Calculated properties

[DD-r²SCANH with spin-orbit coupling] RbInO in C2/m: calculated band gap Eg = 1.79 eV
[HSE06] Cu₂CdGeTe₃Se in Cm: calculated band gap Eg = 0.73 eV
[DD-RSH-CAM with spin-orbit coupling] wurtzite AlSb in P63mc: calculated band gap Eg = 1.47 eV [measured: AlSb (F-43m): band gap 1.65 eV (300 K)]
[HSE06] Ca₂SnO₄ in Pbam: calculated band gap Eg = 4.55 eV [measured: band gap 5.05 eV]
[HSE06] Sc₂TeS₂ in Fddd: calculated band gap Eg = 0.68 eV
[HSE06] rhombohedral Sb2Se3 in R-3m: calculated band gap Eg = 0.38 eV [measured: Sb2Se3 (orthorhombic, Pnma): band gap 1.2 eV (0 K, approximate)]
[r²SCAN] ZrFe6Ge4 in R-3m: calculated band gap Eg = 0.00 eV
[evGW0] TiSn₃O₈ in Cmmm: calculated band gap Eg = 4.62 eV